amorphous Al66Y34 oxide; a learned potential; mass density: 3.828 g/cm³; atomic density (N): 80.01 atoms/nm³; coordination number averaged over all cations: 5.107